Calculations on AlGa3O6 [R3] with PBEsol yield a CBM effective mass of 0.27 m_e. Calculations on Zr₄N₄BrClI₂ [Aem2] with r2SCAN+D3(BJ) yield a CBM effective mass of 0.49 m_e. With r2SCAN, we obtain for Nb₃Au₄ intermetallic [I4/mmm] a computed VBM–CBM gap of 0.00 eV. With r2SCAN, we obtain for Fe₇Pd₉ intermetallic [I4/mmm] (remark: not the ground state) an atomic volume of 14.1 Å³/atom. With r2SCAN+rVV10, we obtain for CSe₂ [P4₂/mnm] (started as P42/mnm) an energy relative to the Pbcn phase of 11.43 meV/atom. With PBEsol, we obtain for Ti₂PdNi₃Al₂ intermetallic [P3m1] a computed VBM–CBM gap of 0.00 eV. Calculations on the vanadium aluminum nitride V₂AlN [P6₃/mmc] with PBEsol yield a c33 of 358.0 GPa, a c44 of 152.8 GPa, a Poisson's ratio (Voigt–Reuss–Hill average) of 0.209, a longitudinal sound speed in the polycrystalline material of 8.492 km s⁻¹, a transverse elastic wave velocity in the polycrystal of 5.150 km s⁻¹ and a Debye temperature derived from elastic moduli of 752.7 K. With r2SCAN, we obtain for PbHg2MgTe4 [R3m] a directionally averaged hole effective mass (harmonic mean) of 0.205 m_e. With mBEEF, we obtain for IrSiP [Pmn21] (-0.75% biaxial strain in the (010) plane) a computed VBM–CBM gap of 0.00 eV. With SevenNet-0+D3(BJ) (machine-learned potential), we obtain for the cesium cadmium telluride Cs₂CdTe₂ [Ibam] an isotropic shear modulus μ (Hill approximation) of 6.02 GPa, an E_VRH of 15.67 GPa, a Poisson's ratio (Voigt–Reuss–Hill average) of 0.301, a longitudinal sound speed in the polycrystalline material of 2.120 km s⁻¹, a transverse elastic wave velocity in the polycrystal of 1.131 km s⁻¹ and a Debye temperature derived from elastic moduli of 106.0 K. With MS-B86bl, we obtain for Sc₅Pt₄Sn intermetallic [P4/mmm] a formation energy per atom of -1.11 eV atom⁻¹. With LDA, we obtain for NdMg₂La intermetallic [Fm3̄m] (remark: not the ground state) a net magnetic moment μ of 0.99 Bohr magnetons per atom.